DFT (r2SCAN) gives Tl3AsO4 [P-43n] a volumetric mass density of 7.791 g/cm³, an average distance from each atom to its closest neighbor of 2.091 Å, a unit-cell edge length a of 6.844 Å and an average distance from the Tl site to its 4 nearest neighbors of 2.725 Å.